Simulation summary

compound  method  remark  hole barrier [eV]
Ir<sub>3</sub>Y gate on a-HfSiO<sub>4</sub>  r2SCAN with HSE06 band edges  a learned potential made the glass; doubtful  4.798